Task: estimate the GAM result for Br replacing Mg in pyrite-type MgO2 (1-in-8 replacement).
Answer: M_tot per cell 2.998 μ_B and maximum local spin moment 0.941 μ_B

Q: What does AM05 give for Br replacing S in ullmannite-type IrSbS (1-in-8 replacement) (remark: doubtful)?
A: The M_tot per cell is 0.451 μ_B and the maximum local spin moment is 0.045 μ_B.

Q: What does LDA+U give for a neutral O vacancy (site 3 of 3) in K6Fe2O5 (space group Cm) (26-atom cell)?
A: The M_tot per cell is 0.005 μ_B and the maximum local spin moment is 3.659 μ_B.

Q: What does LDA give for Cu replacing Ca in rhombohedral CaMnF6 (space group R-3) (1-in-4 replacement)?
A: The M_tot per cell is 12.92 μ_B and the maximum local spin moment is 2.630 μ_B.

Task: estimate the r2SCAN+SOC result for the neutral Lu vacancy in cubic NaLuRuH6 (space group F-43m) (periodic cell with 36 atoms).
Answer: M_tot per cell 2.989 μ_B, maximum local spin moment 0.620 μ_B and maximum absolute local orbital moment 0.031 μ_B

Q: What does r²SCAN give for Zn replacing Si (6-fold site) in benitoite-type BaSi4O9 (1-in-8 replacement)?
A: The M_tot per cell is 2 μ_B and the maximum local spin moment is 0.243 μ_B.

Task: estimate the PBEsol result for a neutral Al-on-As antisite defect in tetragonal Ga4AlP4As (space group I-4m2) (periodic cell with 50 atoms) (remark: doubtful: the moment doesn't fit the electron count, so bands are partly filled on this k-mesh).
Answer: M_tot per cell 1.852 μ_B and maximum local spin moment 0.226 μ_B

Task: estimate the PBEsol result for the neutral Y vacancy (site 2 of 2) in rhombohedral MgY2HfO6 (space group R3) (periodic cell with 40 atoms).
Answer: M_tot per cell 3 μ_B and maximum local spin moment 0.481 μ_B

Q: What does LDA give for As replacing Se (site 2 of 7) in monoclinic GeGa4Se7 (space group Pc) (1-in-28 replacement)?
A: The M_tot per cell is 1 μ_B and the maximum local spin moment is 0.541 μ_B.

Task: estimate the HSE06 result for a neutral Sc-on-Pb antisite defect in monoclinic ScRuPb2O6 (space group P2_1/c) (periodic cell with 40 atoms) (remark: not the ground state).
Answer: M_tot per cell 11 μ_B and maximum local spin moment 1.700 μ_B

Q: What does r²SCAN give for Pb replacing In in rhombohedral InCoF6 (space group R-3) (1-in-4 replacement)?
A: The M_tot per cell is 15 μ_B and the maximum local spin moment is 3.119 μ_B.

Q: What does r²SCAN give for vanadium replacing Cr in monoclinic Cr2Ag2SbS6 (space group C2/m) (1-in-6 replacement)?
A: The M_tot per cell is 14 μ_B and the maximum local spin moment is 2.764 μ_B.

Q: What does AM05 give for Fe replacing Ga in rhombohedral InGaZnO4 (space group R3m) (1-in-7 replacement)?
A: The M_tot per cell is 5 μ_B and the maximum local spin moment is 3.909 μ_B.

Q: What does r²SCAN give for C replacing N in tetragonal LiCa2NSe (space group P4/mmm) (1-in-8 replacement)?
A: The M_tot per cell is 1 μ_B and the maximum local spin moment is 0.525 μ_B.

Q: What does PBEsol give for Li replacing Cd (site 2 of 3) in monoclinic Cd3PCl3 (space group Pm) (1-in-12 replacement) (remark: doubtful)?
A: The M_tot per cell is 0.333 μ_B and the maximum local spin moment is 0.069 μ_B.

Task: estimate the PBEsol result for the neutral Mg vacancy in trigonal K2Mg2Si2O7 (space group P-31m) (periodic cell with 39 atoms).
Answer: M_tot per cell 2 μ_B and maximum local spin moment 0.195 μ_B

Q: What does PBEsol give for a neutral Ga vacancy (3-fold site) in Ga2Al4N3P3 (space group Cm) (24-atom cell) (remark: doubtful)?
A: The M_tot per cell is 0.000 μ_B and the maximum local spin moment is 0.000 μ_B.

Task: estimate the LDA result for Au replacing Cd (site 1 of 4) in trigonal Cd4Zn2S5Se (space group P3m1) (1-in-12 replacement) (remark: doubtful: the moment doesn't fit the electron count, so bands are partly filled on this k-mesh).
Answer: M_tot per cell 0.556 μ_B and maximum local spin moment 0.110 μ_B

Task: estimate the r²SCAN result for a neutral Li vacancy (site 1 of 3) in Li3RuO4 (space group P2/c) (32-atom cell).
Answer: M_tot per cell 1 μ_B and maximum local spin moment 1.630 μ_B

Q: What does r²SCAN give for Cl replacing S in hexagonal KLiS (space group P6_3/mmc) (1-in-8 replacement) (remark: doubtful)?
A: The M_tot per cell is 0.111 μ_B and the maximum local spin moment is 0.004 μ_B.

Task: estimate the r²SCAN result for Hg replacing B (site 1 of 4) in trigonal Ga3AlB4N8 (space group P3m1) (25% Hg doping).
Answer: M_tot per cell 1 μ_B and maximum local spin moment 0.858 μ_B

Q: What does mTASK give for Se replacing N (3-fold site) in orthorhombic P4N6O (space group Pnnm) (1-in-24 replacement)?
A: The M_tot per cell is 0.996 μ_B and the maximum local spin moment is 0.195 μ_B.

Q: What does PBEsol give for a neutral H vacancy (site 2 of 2) in HfSeH2 (space group R3m) (32-atom cell) (remark: doubtful)?
A: The M_tot per cell is 0.111 μ_B and the maximum local spin moment is 0.007 μ_B.

Task: estimate the r2SCAN+rVV10 result for a neutral O vacancy (site 3 of 3) in Cs3MnO3 (space group P1) (28-atom cell).
Answer: M_tot per cell 0.000 μ_B and maximum local spin moment 3.617 μ_B